formula  symmetry  system  method  remark  result
MgZn3O4  Pmm2  uniaxial strain ∥ [100]: -0.8%  PBEsol  -  volume 11.9 Å³ per atom
Hg5STe4  I4/mmm  -  PET-OMat-S (machine-learned potential)  -  elastic tensor component C44 12.19 GPa; Poisson's ratio (Voigt–Reuss–Hill average) 0.336; aggregate compressional wave velocity V_P 2.604 km/s; polycrystalline shear wave velocity 1.295 km/s; Debye temperature Θ_D from the average sound velocity 142.4 K
Ni3Ag3Al2  Pmm2  -  PBE  -  volume 14.2 Å³ per atom
HfSn3Se6S2  -  atomically thin sheet, -0.75% equibiaxial in-plane strain  r2SCAN  -  elastic strain energy 1.364 meV atom⁻¹; average in-plane stress (tensile positive) -0.668 N/m
FeNi3B2  Fmm2  -  AM05  not the ground state  electronic density of states near the Fermi level (within about 0.2 eV) 0.795 states/eV per atom; spin polarisation near the Fermi level -26.68 %; max. atomic spin moment m_s 1.658 Bohr magnetons
W2Mo  Fmmm  -  SCAN  -  electronic density of states near the Fermi level (within about 0.2 eV) 0.451 states/eV per atom; average Fermi velocity 8.152 10⁵ m/s
Nb3VC2  P3m1  -  r2SCAN+D3(BJ)  -  ΔE_f -0.56 eV per atom
L12 Pt3Al  -  (001) in-plane biaxial strain of -0.8%  r2SCAN  -  electronic density of states near the Fermi level (within about 0.2 eV) 0.643 states/eV per atom; average Fermi velocity 4.012 10⁵ m/s; elastic strain energy 2.151 meV atom⁻¹; average of the two in-plane principal stresses (tension taken as positive) -2.943 GPa